Calculated properties

* amorphous form of InGaZnO<sub>4</sub>, O atom (bonded to 1 In, 1 Ga and 2 Zn; 2.98 Å from the defect) at an O vacancy holding one H (charge -1; as H on metal; the missing O was bonded to 1 In and 2 Zn; nearest metals Zn at 1.9 Å, In at 2.2 Å, Zn at 2.4 Å, Ga at 3.0 Å and Zn at 3.5 Å): DFT (r2SCAN) (remark: not checked against measurements; a learned potential made the glass; metals trap two of the electrons, and in HSE06 such forms are almost never as stable as charge +1; without the cell's charged background, about 0.2 eV higher per unit of positive charge; with the core hole its sign may differ) O 1s binding energy shift in the initial-state approximation, relative to the O mean in the pristine film -0.16 eV, initial-state O 1s core-level binding energy shift relative to the same atom in the defect-free structure 0.06 eV